Calculated properties

compound; system; functional; remark; +1/0 trap level above the valence band edge of amorphous Si3N4 [eV]
N dangling bond (backed by two Si) near the interface of SiO2 on Si3N4 (model 2); at a depth of 1.6 Å in amorphous Si3N4 from interface 2; HISS; "one site in one model; one charge is only metastable; the glass itself may hold the carrier; the same calculation in HSE06 missed its lab check"; -0.27